Calculated properties

Task: estimate the rev-vdW-DF2 result for orthorhombic F2 S2 Si1 Sr1 in #31 (remark: doubtful).
Answer: hole effective mass (harmonic mean over directions) 4.319 mₑ

Task: estimate the SevenNet-0 (machine-learned potential) result for orthorhombic intermetallic RuRh2Ni3Al6 in #25.
Answer: shear modulus (VRH average) 39.41 GPa and polycrystalline Young's modulus (Hill) 109.8 GPa